First-principles data

Q: What does DFT-r2SCAN give for Ti3B4C (R-3m)?
A: The mass per unit volume is 4.62 g/cm^3, the signed distance to the hull of all other phases (positive above) is 8 meV atom⁻¹, the energy of cohesion is 6.88 eV per atom and the Fermi-level density of states is 0.11 per eV per atom.

Task: estimate the optB86b-vdW result for intermetallic PdPb3Bi2 (No. 123).
Answer: mass per unit volume 11.46 g/cm^3, signed distance to the hull of all other phases (positive above) 27 meV atom⁻¹ and Fermi-level density of states 0.44 per eV per atom

Task: estimate the DFT-r2SCAN result for CuAu3Ga3AlTe8 (No. 81).
Answer: mass per unit volume 6.76 g/cm^3, signed distance to the hull of all other phases (positive above) 30 meV atom⁻¹ and energy of cohesion 3.08 eV per atom

Task: estimate the DFT-r2SCAN result for intermetallic LiAl4 (No. 65).
Answer: mass per unit volume 2.38 g/cm^3, signed distance to the hull of all other phases (positive above) 23 meV atom⁻¹, energy of cohesion 3.24 eV per atom and Fermi-level density of states 0.36 per eV per atom

Q: What does r2SCAN+U give for magnesium vanadium oxide (Mg3VO4) (No. 13)?
A: The mass per unit volume is 4.11 g/cm^3 and the signed distance to the hull of all other phases (positive above) is 4 meV atom⁻¹.

Q: What does DFT-r2SCAN give for MgHf3B8 (P6/mmm)?
A: The mass per unit volume is 9.07 g/cm^3, the signed distance to the hull of all other phases (positive above) is 12 meV atom⁻¹, the energy of cohesion is 6.70 eV per atom and the Fermi-level density of states is 0.09 per eV per atom.

When Gd3Ga5O12 (Ia-3d) is measured, the density is 7.1 g/cm³.
Q: What does DFT-r2SCAN give for Gd3Ga5O12 (Ia-3d)?
A: The mass per unit volume is 7.10 g/cm^3, the signed distance to the hull of all other phases (positive above) is -44 meV atom⁻¹ and the energy of cohesion is 5.79 eV per atom.

Task: estimate the DFT-r2SCAN result for intermetallic Hf3Au4Sn4 (No. 121).
Answer: mass per unit volume 11.32 g/cm^3, signed distance to the hull of all other phases (positive above) -35 meV atom⁻¹ and energy of cohesion 4.60 eV per atom

Task: estimate the r2SCAN+U result for potassium nickel oxide (KNiO2) (No. 61).
Answer: mass per unit volume 3.63 g/cm^3

Task: estimate the r2SCAN+rVV10 result for LiAg3Ti2Se6 (P31m).
Answer: mass per unit volume 5.73 g/cm^3, signed distance to the hull of all other phases (positive above) 79 meV atom⁻¹ and energy of cohesion 3.90 eV per atom

Task: estimate the DFT-r2SCAN result for CaY3CO3 (No. 221).
Answer: mass per unit volume 5.25 g/cm^3, signed distance to the hull of all other phases (positive above) 10 meV atom⁻¹, energy of cohesion 6.41 eV per atom and Fermi-level density of states 0.17 per eV per atom

Q: What does r2SCAN+rVV10 give for Cs3BiTe3 (P213)?
A: The mass per unit volume is 4.78 g/cm^3, the signed distance to the hull of all other phases (positive above) is -22 meV atom⁻¹ and the energy of cohesion is 2.76 eV per atom.

Q: What does DFT-r2SCAN give for La5Sn2O12 (C2/m)?
A: The mass per unit volume is 6.19 g/cm^3, the signed distance to the hull of all other phases (positive above) is 63 meV atom⁻¹, the energy of cohesion is 6.19 eV per atom and the Fermi-level density of states is 0.51 per eV per atom.

Task: estimate the DFT-r2SCAN result for Cs2ReN3 (Cc).
Answer: mass per unit volume 5.72 g/cm^3, signed distance to the hull of all other phases (positive above) 46 meV atom⁻¹ and energy of cohesion 4.32 eV per atom

Q: What does DFT-r2SCAN give for zinc gallium oxide (Zn5Ga6O14) (No. 2)?
A: The mass per unit volume is 6.30 g/cm^3, the signed distance to the hull of all other phases (positive above) is 69 meV atom⁻¹ and the energy of cohesion is 4.45 eV per atom.

Task: estimate the r2SCAN+D4 result for Sb2TeSe2 (No. 62).
Answer: mass per unit volume 5.66 g/cm^3 and signed distance to the hull of all other phases (positive above) 22 meV atom⁻¹

Q: What does DFT-r2SCAN give for intermetallic Pd3Pt2In3 (No. 65)?
A: The mass per unit volume is 13.01 g/cm^3, the signed distance to the hull of all other phases (positive above) is 20 meV atom⁻¹, the energy of cohesion is 4.40 eV per atom and the Fermi-level density of states is 0.35 per eV per atom.

Q: What does r2SCAN+U give for Cu13Mg6Co4Sb3O26 (R3)?
A: The mass per unit volume is 5.61 g/cm^3, the signed distance to the hull of all other phases (positive above) is 35 meV atom⁻¹ and the Fermi-level density of states is 0.19 per eV per atom.

Task: estimate the r2SCAN+U result for nickel palladium rhodium oxide (NiPdRh2O6) (No. 146).
Answer: mass per unit volume 7.43 g/cm^3 and signed distance to the hull of all other phases (positive above) 74 meV atom⁻¹

Task: estimate the DFT-r2SCAN result for SnGeTe2 (No. 186).
Answer: mass per unit volume 5.67 g/cm^3, signed distance to the hull of all other phases (positive above) 10 meV atom⁻¹ and energy of cohesion 3.06 eV per atom

Task: estimate the DFT-r2SCAN result for copper tantalum sulfide (CuTaS2) (No. 160).
Answer: mass per unit volume 7.90 g/cm^3, energy of cohesion 5.34 eV per atom and Fermi-level density of states 0.019 per eV per atom

Task: estimate the r2SCAN+rVV10 result for Ga3N2O2F11 (No. 14).
Answer: mass per unit volume 3.66 g/cm^3, signed distance to the hull of all other phases (positive above) 31 meV atom⁻¹ and energy of cohesion 4.01 eV per atom

Q: What does DFT-r2SCAN give for Cr3SnS8 (R-3m)?
A: The mass per unit volume is 3.69 g/cm^3, the signed distance to the hull of all other phases (positive above) is 138 meV atom⁻¹, the energy of cohesion is 3.73 eV per atom and the Fermi-level density of states is 0.56 per eV per atom.

Task: estimate the DFT-r2SCAN result for manganese iron silicide (MnFeSi2) (No. 4).
Answer: mass per unit volume 6.11 g/cm^3, signed distance to the hull of all other phases (positive above) 37 meV atom⁻¹, energy of cohesion 4.60 eV per atom and Fermi-level density of states 0.50 per eV per atom

Q: What does DFT-r2SCAN give for KTeO3 (No. 79)?
A: The mass per unit volume is 4.53 g/cm^3, the signed distance to the hull of all other phases (positive above) is 79 meV atom⁻¹ and the energy of cohesion is 3.68 eV per atom.

Q: What does optB86b-vdW give for CsNdCuTe3 (Cmcm)?
A: The mass per unit volume is 5.67 g/cm^3, the signed distance to the hull of all other phases (positive above) is 62 meV atom⁻¹ and the Fermi-level density of states is 0.66 per eV per atom.

Q: What does r2SCAN+U give for lithium copper oxide (LiCuO2) (No. 14)?
A: The mass per unit volume is 4.76 g/cm^3 and the signed distance to the hull of all other phases (positive above) is -33 meV atom⁻¹.

As measured, HgO (Pnma) has a density of 11.03 g/cm³ (powder, 300.5 K, yellow form).
Q: What does r2SCAN+D4 give for HgO (P41)?
A: The mass per unit volume is 10.55 g/cm^3 and the signed distance to the hull of all other phases (positive above) is 63 meV atom⁻¹.

Q: What does DFT-r2SCAN give for lithium nickel silicide (LiNiSi) (No. 62)?
A: The mass per unit volume is 3.99 g/cm^3, the signed distance to the hull of all other phases (positive above) is 8 meV atom⁻¹, the energy of cohesion is 4.07 eV per atom and the Fermi-level density of states is 0.31 per eV per atom.

Task: estimate the DFT-r2SCAN result for lanthanum platinum telluride (LaPtTe) (No. 62).
Answer: mass per unit volume 9.61 g/cm^3, signed distance to the hull of all other phases (positive above) 201 meV atom⁻¹, energy of cohesion 5.26 eV per atom and Fermi-level density of states 0.60 per eV per atom

Task: estimate the r2SCAN+rVV10 result for lithium yttrium cadmium telluride (LiYCd2Te4) (No. 164).
Answer: mass per unit volume 5.43 g/cm^3, signed distance to the hull of all other phases (positive above) 52 meV atom⁻¹ and energy of cohesion 3.30 eV per atom

Q: What does DFT-r2SCAN give for Cd4SnAs2Se3 (No. 119)?
A: The mass per unit volume is 5.54 g/cm^3, the signed distance to the hull of all other phases (positive above) is 12 meV atom⁻¹ and the energy of cohesion is 2.61 eV per atom.